{"compound": "cubic Si", "space_group": "Fd-3m", "system": "cleavage fracture on a (111) plane decorated with Ge_Si substitutional defects, 1 Ge per 4 primitive in-plane unit cells (planar density 1.95 × 10¹⁴ cm⁻²), electrically neutral cell, fracture plane between layers initially 2.36 Å apart", "method": "r2SCAN+rVV10 on r2SCAN geometries", "remark": "not checked against measurements; may depend on the slab's thickness; less certain, as the guest may lift the face's reconstruction", "E_seg per Ge atom (bulk → relaxed cleavage surface, negative values weaken cohesion) [eV]": -0.21, "relative change in relaxed work of separation with respect to the pure crystal [%]": -2.0, "relaxed W_sep (total for the two surfaces) [J/m2]": 3.23}
{"compound": "cubic Ag", "space_group": "Fm-3m", "system": "cleavage fracture on a (111) plane decorated with Ge_Ag substitutional defects, 1 Ge per 4 primitive in-plane unit cells (planar density 3.42 × 10¹⁴ cm⁻²), electrically neutral cell, fracture plane between layers initially 2.37 Å apart", "method": "RPBE on rescaled r2SCAN geometries", "remark": "the same calculation in r2SCAN missed its lab check", "E_seg per Ge atom (bulk → relaxed cleavage surface, negative values weaken cohesion) [eV]": -0.21, "relative change in relaxed work of separation with respect to the pure crystal [%]": -9.5}